Calculated properties

C17H10FN3O2 (P-1), 1.5 GPa by r2SCAN+D3(BJ) => wavenumber of the lowest-lying optical phonon at the Brillouin zone centre (negative if imaginary) 38.68 cm^-1